DFT results

vacuum-separated HfO2 (100) slab containing 6 cation planes and constructed from the non-centrosymmetric orthorhombic structure (space group Pca2_1), top and bottom surfaces each with 2 adsorbed H2O per 25 Å² cell, polar direction c by one-shot HSE06 on r²SCAN+rVV10 orbitals and geometries (remark: not checked against measurements; sensitive to the arrangement of H; the k-mesh can miss a band edge) → ionisation energy (mean of both faces) 7.10 eV, electron affinity (mean of both faces) 0.78 eV, theoretical band gap (counting any surface states) 6.33 eV
m-ZrO2 (110) slab in vacuum (P21/c, 7 cation layers), adsorbate-free by HSE06 on r²SCAN+rVV10 geometries (remark: this method missed its lab check; the k-mesh can miss a band edge) → ionisation energy (from the bulk band edge, face with the higher vacuum level) 6.83 eV, ionisation energy (from the bulk band edge, face with the lower vacuum level) 6.77 eV
m-Hf0.5Zr0.5O2 (111) slab in vacuum (P21/c, 5 cation layers), Hf/Zr alternating plane by plane, after adsorption of 1 H2O per side per 49 Å² cell by r²SCAN+rVV10 (remark: the same calculation in HSE06 missed its lab check; sensitive to the arrangement of H; the k-mesh can miss a band edge) → ionisation energy (from the bulk band edge, face with the higher vacuum level) 7.10 eV, ionisation energy (from the bulk band edge, face with the lower vacuum level) 7.08 eV